Computed values

## Se grain-boundary diffusion in fcc Ag along the Σ5 (310)[001] symmetric tilt boundary
RPBE results
remark: the same calculation in r2SCAN missed its lab check
ΔE_sub of Se relative to the most stable Se state there: 0.00 eV
relative energy of the substitutional Se–vacancy pair on Ag sites, referenced to the most stable Se state there: 0.28 eV
energy of the Se interstitial/interstitialcy relative to the lowest-energy Se configuration there: 0.24 eV